| crystal | symmetry | method | remark | result |
|---|---|---|---|---|
| Bi2W2O9 | Pbcn | r2SCAN shifted to the HSE06 gap | - | refractive index at long wavelengths 2.33; electronic permittivity 5.45; refractive index at 589 nm 2.43; birefringence at long wavelengths 0.074; birefringence at 589 nm 0.093; Abbe number 20 |
| Sr2La2MgMnO8 | #25 | r2SCAN+U | - | magnetic moment 0.00 μB per atom |
| ZnGaAl | #107 | r²SCAN | - | mean Bader charge (Zn) -0.24 e; mean Bader charge (Ga) -0.31 e; mean Bader charge (Al) 0.55 e |
| Na2UB2O7 | #15 | r²SCAN | - | distance to the next conduction band 0.00 eV; hole mass 1.9 m_e; hole density of states mass 2.1 m_e; effective density of valence states at 300 K 7.8e+19 per cm³; distance to the next valence band 0.12 eV |
| SbF5 | #15 | r2SCAN+rVV10 | - | elastic constant (C44) 3.7 GPa; elastic constant (C55) 25.0 GPa; elastic constant (C66) 9.4 GPa; elastic constant (C15) 4.3 GPa; elastic constant (C25) -1.7 GPa; elastic constant (C35) 22.3 GPa |
| La8ZnSi2 | #12 | r²SCAN | - | magnetic moment 0.06 μB per atom |
| NiAuF6 | C2/c | r2SCAN+U | - | magnetic moment 0.12 μB per atom |
| ordered NiRhAs0.5P0.5 | #99 | r²SCAN | - | resistivity times mean free path along worst axis 36.7 ×10⁻¹⁶ Ω m² |
| HoMoO4F | #14 | HSE | 4f levels left out | calculated band gap 5.25 eV |
| Cs2RbMgH5 | Immm | r²SCAN | - | formation energy -0.28 eV per atom |
| Na2V(CO3)(PO4) | #4 | r2SCAN+U | - | nearest neighbours (C–O) 1.25 Å; nearest neighbours (P–O) 1.53 Å; nearest neighbours (V–O) 1.95 Å; nearest neighbours (Na–O) 2.25 Å |
| Ti2Zn3Ga3 | Pmmm | r²SCAN | - | colour CIELAB (L*) 77; colour CIELAB (a*) -3; colour CIELAB (b*) 3; colour CIELAB (C*) 5 |
| Pd8PtTe2 | #12 | r²SCAN | - | calculated band gap with spin-orbit coupling 0.00 eV |
| Sn3AsS2 | #139 | r²SCAN | - | states at Fermi level with spin-orbit coupling 0.18 per eV per atom |
| CsCl-type TaW | - | r²SCAN | - | calculated band gap with spin-orbit coupling 0.00 eV |
| Ti4Au2Zn5 | #10 | r²SCAN | - | volume 16.0 Å³ per atom |
| La3Ni4Cu2 | #12 | r²SCAN | - | bulk modulus 86 GPa |
| Y4RhIn | C2/c | r²SCAN | - | formation energy -0.53 eV per atom |
| ScNb3(PO4)6 | #146 | r²SCAN | - | volume 14.4 Å³ per atom |
| Ti2MnRh9 | #123 | r²SCAN | - | volume 13.9 Å³ per atom |
| Mn2NbS6 | #12 | r2SCAN+rVV10 | - | shear modulus 19.8 GPa; Young's modulus 51.0 GPa; Poisson ratio 0.29; density 3.86 g/cm³; hydrostatic bulk modulus 32.2 GPa; universal anisotropy index 18 |
| KAg2ZrF8 | #2 | r²SCAN | - | electron density of states mass 17 m_e; effective density of conduction states at 300 K 1.8e+21 per cm³; distance to the next conduction band of its spin 3.18 eV; hole mass 28 m_e; hole density of states mass 12 m_e; effective density of valence states at 300 K 1e+21 per cm³ |
| CaPt4Sb2 | #136 | r²SCAN | - | interband ε2 (3 eV) 9.9; interband ε2 (5 eV) 6.7 |
| Y4ScSe5 | #139 | r²SCAN | - | mean Bader basin volume (Y) 16.0 Å³; mean Bader basin volume (Sc) 12.5 Å³; mean Bader basin volume (Se) 31.2 Å³ |